DFT results

At the harmonic transition-state theory on rev-vdW-DF2 level, the loss of one H atom from adsorbed CHNH₂ to the Mo(321) surface, leaving CHNH* and H* (remark: this method missed its lab check on barriers) shows a log₁₀ of the forward rate constant kf (s⁻¹) at 200 °C of 6.4, a log₁₀ of the forward rate constant kf (s⁻¹) at 300 °C of 7.5, a log₁₀ of the forward rate constant kf (s⁻¹) at 400 °C of 8.3 and a log₁₀(k_−1/s⁻¹), reverse step, per site with θ = 1 for each reacting adsorbate, T = 300 °C of -3.2.

According to harmonic transition-state theory on optB88-vdW//rev-vdW-DF2, the reaction RuH2(PF3)4* → RuH2(PF3)3* + PF3* on Ru(0001) precovered with 5.7 CO per nm² (1.59 nm² cell) (remark: the same calculation in rev-vdW-DF2 missed its lab check on clean surfaces' barriers; it may split as it lands; further bonds break past the saddle) has a log₁₀ of the forward rate constant kf (s⁻¹) at 200 °C of 12.1, a log₁₀ of the forward rate constant kf (s⁻¹) at 300 °C of 12.2 and a log₁₀ of the forward rate constant kf (s⁻¹) at 400 °C of 12.3.